| crystal | space group | case | functional | result |
|---|---|---|---|---|
| YNi2B2C (yttrium nickel borocarbide) | I4/mmm, tetragonal | - | r²SCAN, for the best-conducting or the mean polarisation | energy of the first plasmon for the polarisation of highest conductivity or averaged over polarisations 15.92 eV |
| AlKGe | P-6m2, hexagonal | - | r²SCAN | ρ 2.65 g/cm3; ΔE vs. competing phases 53 meV atom⁻¹; cohesive energy Ec 3.00 eV/atom |
| Ag15PdH2 | I4/mmm, tetragonal | element: H | r²SCAN, harmonic | r2SCAN-calculated lowest optical vibrational frequency at Γ (minus sign for imaginary modes) 66 cm⁻¹; r2SCAN maximum zone-center phonon frequency without the nonanalytic correction 1420 cm⁻¹; lowest r2SCAN phonon frequency at zone-boundary points q = G/2 (negative if imaginary) 35 cm⁻¹; phonon ω_min (r2SCAN, negative if imaginary, else 0) 0 cm⁻¹; maximum phonon frequency (r2SCAN) 1424 cm⁻¹; mode-averaged phonon frequency ω_avg from the r2SCAN meta-GGA 171 cm⁻¹ |
| InTlI2 | Fm-3m, cubic | - | HSE06+D3 | mean atomic volume 35 Å³/atom |